DFT results

| formula | space group | case | method | remark | trap level Et − Ev (0/+1) [eV] | trap depth Ec − Et (0/+1) [eV] |
|---|---|---|---|---|---|---|
| iridium diphosphide | P21/c | oxygen atom occupying a phosphorus lattice site, 4e (0.34, 0.62, 0.13) | r2SCAN with HSE06 band edges | further charges may be stable | 0.78 | 0.39 |